Computed values

Within RPA@r2SCAN, ZrAuAl (F-43m) is found to have a formation energy of -0.56 eV/atom.